MgZnPb$_6$S$_6$Se$_2$ in Imm2, No. 44 | r²SCAN+rVV10+SOC (remark: doubtful: it includes the strain energy of another functional's geometry) | ΔE$_{mix}$ vs. Amm2 MgPb$_3$S$_3$Se and Amm2 ZnPb$_3$S$_3$Se: 0.537 meV/atom